Calculations on a (10-10)-oriented surface of Au₂Mg₄Ni in R-3m, No. 166 (thickness t = 3.9 Å) with HSEsol yield a calculated bandgap energy of 0.0 eV. With DFT-PBEsol, we obtain for TaNi2Cu in Pmmn an average volume per atom of 12 Å³/atom. With DFT-PBEsol, we obtain for CaAgAsO4 in I-4 a formation energy per atom of -1.6 eV per atom. With EAM (force field), we obtain for Al₁₁Cu in C2/m, No. 12 (remark: without LO-TO splitting) a highest phonon wavenumber at q = 0 (without LO–TO splitting) of 294 1/cm. With DFT-HSE06, we obtain for a (100)-oriented surface of BrCl₅Cs₂Ge in I4mm, No. 107 (thickness t = 11.0 Å) a calculated smallest valence-to-conduction band gap at the same k-point of 3.324 eV. With r2SCAN+D3(BJ), we obtain for AcCuO₆Te in P312, No. 149 a largest local spin magnetic moment μ_spin of 1.031 μB. With DFT-PBEsol, we obtain for YPdZnGe2 in I-4m2 a density of states within about 0.4 eV of the Fermi energy of 0.222 states/eV per atom. With DFT-r2SCAN, we obtain for a Ti-for-Ag substitution (Ti_Ag) in tetragonal AgGaS₂ (sublattice concentration 1/8) a cell length a of 5.740 angstrom, a mean distance between the dopant and its 4 nearest neighbours of 2.472 angstrom and a lattice volume change on a per-atom basis of 0.911 %. Calculations on a S-for-Cl substitution (S_Cl) in Cl₂Cu₂O₅Te₂ in P-4, No. 81 (x_S = 25%) with DFT-PBEsol (remark: not the ground state) yield a calculated width of the largest electronic gap close to E_F of 1.089 eV and a calculated HOMO-LUMO gap of 0.069 eV. With DFT (LDA), we obtain for a (001) surface slab of NbTi₂ (~13 Å thick, outermost Ti replaced by Ta) a work function φ of 4.0 eV. With optPBE-vdW, we obtain for a neutral vacant O site (Va_O) in a sheet of AtLaO (24-atom supercell) a calculated width of the largest electronic gap close to E_F of 2.091 eV and a calculated HOMO-LUMO gap of 0.895 eV. With DFT-HSE06, we obtain for a Li-for-Na substitution (Li_Na) (site 1 of 2) in Cl₆KLaNa₂ in R3, No. 146 (sublattice concentration 1/6) (remark: doubtful: it includes the strain energy of another functional's geometry) a ΔE_sub of 0.1 eV. Calculations on a Pd-for-Ru substitution (Pd_Ru) (site 3 of 4) in NbRu₃Ti₂ in P4/mmm, No. 123 (x_Pd = 16.7%) with DFT-HSE06 yield a density of states within about 0.4 eV of the Fermi energy of 0.589 states/eV per atom. Calculations on Zn substituting for Na in Na2CS3 in C2/c (1 in 12) with DFT-PBEsol yield a ΔE_sub of 1.6 eV. With DFT-HSE06, we obtain for a (110) surface slab of Cs₂F₆TlV (with a thickness of about 13 Å) a valence band maximum below the vacuum level of 5.1 eV. Calculations on a (010) surface slab of Fe₂Si₄Zr₃ (~8 Å thick, indexed on the ordered crystal's axes, outermost Fe replaced by Mn) with HISS yield a calculated bandgap energy of 0.0 eV. Calculations on a (010)-oriented surface of BrTe₂ThTl in P2₁/m, No. 11 (thickness t = 4.4 Å) with DFT-r2SCAN yield a calculated smallest valence-to-conduction band gap at the same k-point of 2.164 eV. With DFT-PBEsol, we obtain for the (10-11) surface of VMo6 in R-3m (7.5 Å film) a surface energy of 3.5 J/m^2. Calculations on Cd₂HgS₃ in Imm2, No. 44 with WC yield a calculated bandgap energy of 0.4 eV. Calculations on Au₈Ir in I4/mmm, No. 139 with r2SCAN+SOC yield a density of states within about 0.2 eV of the Fermi energy of 0.530 states/eV per atom. With DFT-r2SCAN, we obtain for the (10-10) surface of CoPdSn2 in P-3m1 (3.4 Å film) (remark: doubtful: it includes the strain energy of another functional's geometry) a surface energy of 1.1 J/m^2. Calculations on O substituting for B (7-fold site) in FeB4 in P63/mmc (1 in 32) with DFT-HSE06 yield a density of states within about 0.4 eV of the Fermi energy of 0.103 states/eV per atom and a spin polarisation near the Fermi level of 19.01 %. With DFT-PBEsol, we obtain for a (101) film of Rh5Al (about 11 Å thick ({331} on the underlying cubic axes), with Ir for the outermost Rh) a work function φ of 5.0 eV. With optPBE-vdW, we obtain for the (010) surface of Ti3MoCo2Si3 in Amm2 (16.1 Å film) a density of states within about 0.2 eV of the Fermi energy of 0.736 states/eV per atom.